Computed values

Crystal; Symmetry; Theory; Average electron effective mass [m_e]
Cu₂MnBr₈; P-1; r2SCAN+U+rVV10; 3.00